Task: estimate the r2SCAN+rVV10 result for SbH3C2O4F6 (space group Cc).
Answer: Sb 5s electron count per atom (filled states) 0.6, occupied Sb 5s band centre relative to the VBM -8.40 eV, Sb 5p electron count per atom (filled states) 0.8, occupied Sb 5p band centre relative to the VBM -5.18 eV, H 1s electron count per atom (filled states) 0.4 and occupied H 1s band centre relative to the VBM -8.70 eV

Task: estimate the r2SCAN+rVV10 result for Cl<sub>3</sub>I<sub>3</sub>Zr<sub>2</sub> (space group Amm2, No. 38).
Answer: Zr 4d electron count per atom (filled states) 2.6, occupied Zr 4d band centre relative to the VBM -3.88 eV, I 5p electron count per atom (filled states) 5.2, occupied I 5p band centre relative to the VBM -3.88 eV, Cl 3p electron count per atom (filled states) 5.4 and occupied Cl 3p band centre relative to the VBM -5.28 eV

Q: What does DFT (r2SCAN) give for ScRhPdZn (space group F-43m)?
A: The Zn 3d electron count per atom (filled states) is 10 and the barycentre of the filled part of the Zn 3d band referenced to the Fermi energy is -7.42 eV.

Q: What does DFT (r2SCAN) give for P<sub>2</sub>S<sub>8</sub>Zn<sub>3</sub> (space group P-3m1, No. 164)?
A: The Zn 3d electron count per atom (filled states) is 10, the occupied Zn 3d band centre relative to the VBM is -6.28 eV, the P 3p electron count per atom (filled states) is 2.8, the S 3p electron count per atom (filled states) is 4.7 and the occupied S 3p band centre relative to the VBM is -2.70 eV.